α-aluminum(III) oxide in R-3c, #167, interstitial sodium atom (Naᵢ) by r2SCAN meta-GGA -> change in cell volume induced by one extra sodium atom 17.7 Å^3, Δμ_tot of the cell upon incorporation of a single Na atom 0.00 μ_B
Ca₂O₈Zr₃ in C2/m, #12, interstitial sodium atom (Naᵢ) by r2SCAN meta-GGA -> change in cell volume induced by one extra sodium atom 6.3 Å^3, Δμ_tot of the cell upon incorporation of a single Na atom 0.00 μ_B
Sc₂O₃ (scandium sesquioxide) in R-3c, #167, interstitial sodium atom (Naᵢ) by r2SCAN meta-GGA -> change in cell volume induced by one extra sodium atom 10.7 Å^3, Δμ_tot of the cell upon incorporation of a single Na atom 0.99 μ_B
La18Ni12O41 in Cm, interstitial Na by r2SCAN+U -> change in cell volume induced by one extra sodium atom 16.9 Å^3, Δμ_tot of the cell upon incorporation of a single Na atom 0.00 μ_B
c-trizirconium tetranitride in I-43d, #220, interstitial sodium atom (Naᵢ) by r2SCAN meta-GGA -> change in cell volume induced by one extra sodium atom 33.9 Å^3, Δμ_tot of the cell upon incorporation of a single Na atom 0.00 μ_B
Ba2Zn2P3 in C2/m, interstitial Na by r2SCAN+rVV10 -> change in cell volume induced by one extra sodium atom 10.1 Å^3, Δμ_tot of the cell upon incorporation of a single Na atom 0.00 μ_B